Computed values

- CsCrOF2 [Cmcm, orthorhombic]: r²SCAN+rVV10 density 4.61 g cm⁻³, energy relative to the most stable decomposition products 241 meV per atom, cohesive energy per atom 4.53 eV per atom
- Li2MnF6 (lithium manganese fluoride) [P4_2/mnm, tetragonal]: DFT (PBE) formation energy per atom -2.68 eV per atom
- CdTcI2Cl4 [P-1, triclinic]: HSE06+D3 formation energy per atom -0.78 eV per atom
- Co4NiIr intermetallic [P-6, hexagonal]: DFT (r2SCAN) net magnetic moment μ 1.46 μB/atom
- UNI [P4/nmm, tetragonal]: r²SCAN+rVV10 density 8.74 g cm⁻³, energy relative to the most stable decomposition products -147 meV per atom, cohesive energy per atom 5.72 eV per atom
- CrMo3N4 (chromium molybdenum nitride) [Pm, monoclinic]: DFT (r2SCAN) bulk modulus B 318 GPa
- NaPbTiRuO6 [F-43m]: r²SCAN+rVV10 net magnetic moment μ 0.00 μB/atom
- KSiB6P [R3m, rhombohedral]: r²SCAN+rVV10 formation energy per atom -0.09 eV per atom
- YbMgSc4O8 (ytterbium magnesium scandium oxide) [F-43m, cubic]: DFT (PBE) formation energy per atom -3.30 eV per atom
- Nb2Si (niobium silicide) [I4/mcm, tetragonal]: DFT (r2SCAN) cell volume per atom 16.3 Å³ per atom
- TlLaMnO4 [P4/nmm]: DFT (r2SCAN) cell volume per atom 15.1 Å³ per atom
- ordered Ge0.5Si0.5O2 [I4_1md, tetragonal]: DFT (r2SCAN) density 5.34 g cm⁻³, energy relative to the most stable decomposition products 97 meV per atom, cohesive energy per atom 5.64 eV per atom
- FeF3 (iron fluoride) [I4/mcm, tetragonal]: r²SCAN+U formation energy per atom -2.63 eV per atom; vs observed: FeF3 (trigonal, R-3c): formation enthalpy = -1042 kJ/mol
- LuThTeBr5 [Pm, monoclinic]: rev-vdW-DF2 net magnetic moment μ 0.00 μB/atom
- L21 Co2MnAl: DFT (r2SCAN) density 7.31 g cm⁻³, cohesive energy per atom 4.42 eV per atom, electronic DOS g(EF) 0.41 per eV per atom
- BeP2O6 [C2/m, monoclinic]: DD-r²SCANH calculated bandgap energy 11.63 eV
- SrBiCuS3 (strontium bismuth copper sulfide) [Pmmn, orthorhombic]: DFT (r2SCAN) density 5.35 g cm⁻³, cohesive energy per atom 3.82 eV per atom, electronic DOS g(EF) 0.418 per eV per atom
- perovskite SrHfS3: DD-r²SCANH with spin-orbit coupling calculated bandgap energy 2.46 eV
- BaCrO2F [Cmcm]: r²SCAN+rVV10 cell volume per atom 13.7 Å³ per atom
- BiSc(BO3)2 [R32, rhombohedral]: hybrid DFT (HSE06) calculated minimum direct energy gap 5.14 eV, density 5.35 g cm⁻³, energy relative to the most stable decomposition products 54 meV per atom
- ordered Mg0.5Zn0.5NiSb [I-42d, tetragonal]: DFT (r2SCAN) formation energy per atom -0.34 eV per atom
- WMn2Co4Ge (tungsten manganese cobalt germanide) [I4_1/amd, tetragonal]: DFT (r2SCAN) cell volume per atom 12.2 Å³ per atom
- Pd3Se2S4 [C2/c, monoclinic]: hybrid DFT (HSE06) calculated minimum direct energy gap 1.98 eV
- CsAuCl2 [Cccm]: hybrid DFT (HSE06) calculated bandgap energy 3.20 eV